Within PET-MAD-S 1.6 (machine-learned potential), In6PAs4Sb [P3m1, no. 156] is found to have a formation energy of -0.33 eV/atom.
Within DFT (LDA), Mg3AuGa3Ge2 [P-62m] is found to have a formation energy of -0.26 eV/atom.